DFT results

At the RPBE//r2SCAN+rVV10 level, the etch step (*Ge)2(*SiH)SiH + HCl(g) → (*Ge)2SiHCl + *SiH2 (HCl breaking the Si-Si dimer bond; Ge in place of two of the site's Si neighbours) on Si(100)-(2×1), with one H on each dimer atom (1.18 nm² cell) (remark: r2SCAN+rVV10 missed its lab check on barriers) shows an activation barrier (from the adsorbed state) of 1.49 eV, a transition-state energy (relative to the separated reactants) of 1.57 eV, a reverse barrier of 2.03 eV and an overall barrier (largest rise from any state to a later one) of 1.57 eV.
According to ωB97M-V//r2SCAN+rVV10, the ligand transfer F* + BBr3 → Br* + BFBr2, which hands Br to a top Hf atom (originally bonded to 5 F and 3 O) on fluorinated m-HfO<sub>2</sub>(-111), F areal density 18.3 × 10¹⁴ cm⁻² (simulation cell with a 1.31 nm² cross-section parallel to the surface) (remark: r2SCAN+rVV10 missed its lab check on barriers; a lower path may exist; a surface atom is also pulled from its site; the starting site has a lower form; the surface is metastable, as it has a lower form) has an activation barrier (from the adsorbed state) of 0.92 eV, a transition-state energy (relative to the separated reactants) of 0.44 eV and a reverse barrier (from the adsorbed products) of 0.65 eV.
At the HSE06-D3(BJ)//r2SCAN+rVV10 level, the etch step (*N)2(*NH)SiF + HF(g) + H2O(g) → (*N)2SiF2···*NH2 + H2O(g) (HF adding across the Si-N back bond (to *NH), with H2O as the proton's relay) on β-Si<sub>3</sub>N<sub>4</sub>(0001) slab capped with 6.0 OH/nm² and 6.0 NH/nm² (computational cell spanning 1.50 nm² in the surface plane) (remark: r2SCAN+rVV10 missed its lab check on barriers; a higher saddle may lie on the way; a lower path may exist; the surface is metastable, as it has a lower form) shows an activation barrier (from the adsorbed state) of 1.82 eV, a transition-state energy (relative to the separated reactants) of 0.71 eV and a reverse barrier (from the adsorbed products) of 0.78 eV.
According to r2SCAN+rVV10, the etch step (*O)3Si(CF3) + HCl(g) → (*O)3SiCl + CHF3(g) (HCl replacing CF3) on α-cristobalite SiO<sub>2</sub> cut along the (101) plane and hydroxylated to 4.9 Q³ Si–OH groups per nm² (computational cell spanning 1.63 nm² in the surface plane) (remark: this method missed its lab check on barriers) has an activation barrier (from the adsorbed state) of 2.50 eV, a transition-state energy (relative to the separated reactants) of 2.21 eV and a reverse barrier (from the adsorbed products) of 3.85 eV.
According to r2SCAN+rVV10, the reaction O-H* + B2H6 → O-B2H5* + H2 (first ligand exchange) on hydroxylated α-Al<sub>2</sub>O<sub>3</sub>(0001) surface (15.3 bridging OH nm⁻²) (cell cross-section 1.37 nm² parallel to the surface) (remark: this method missed its lab check on barriers; a lower path may exist; other bonds change too) has an activation barrier (from an intermediate) of 2.11 eV, a transition-state energy (relative to the separated reactants) of 1.41 eV, a reverse barrier (from the adsorbed products) of 0.53 eV and an overall barrier (largest rise from any state to a later one, desorption included) of 2.11 eV.
At the r2SCAN on r2SCAN+rVV10 geometries level, the reaction Si-O + H2S → Si-SH + H-O of one molecule with one Si-O bond in methylated silica glass (SiCOH) with three Si atoms for every two methyl groups (simulation cell Si<sub>27</sub>C<sub>18</sub>O<sub>45</sub>H<sub>54</sub>) (for the bond with the lowest-energy transition state found) (remark: barely checked against measurements; the glass is a bond-switching model; probably about 0.2 eV too low, to judge by coupled cluster on molecules) shows an activation barrier (from the molecule's lowest state beside the bond) of 1.80 eV.
According to HSE06-D3(BJ)//r2SCAN+rVV10 with a ωB97M-V cluster correction, the etch step (*Si)2(*SiH)Ge(OH) + H2O(g) → (*Si)2Ge(OH)2 + *SiH2 (H2O breaking the Ge-Si dimer bond) on (100)-oriented Si<sub>0.5</sub>Ge<sub>0.5</sub> with a 2×1 surface whose dimer atoms each carry one H (cleavage of the 2.46 Å bond of the Ge initially coordinated by O at 1.81 Å and Si at 2.40, 2.42 and 2.46 Å, cell area 1.22 nm²) (remark: r2SCAN+rVV10 missed its lab check on barriers; one random arrangement of the alloy) has an activation barrier (from the adsorbed state) of 1.56 eV, a transition-state energy (relative to the separated reactants) of 1.08 eV and a reverse barrier of 1.47 eV.
According to optB88-vdW//r2SCAN+rVV10, the reaction RuCp2 → C10H9Ru* + H* (by C-H scission; RuCp2 = bis(cyclopentadienyl)ruthenium) on TiN(111), with a full layer of O in the places of the next N, and H on one O in three (0.93 nm² cell) (remark: r2SCAN+rVV10 missed its lab check on barriers; a structure isn't fully relaxed) has an activation barrier (from the adsorbed state) of 3.48 eV and a transition-state energy (relative to the separated reactants) of 2.46 eV.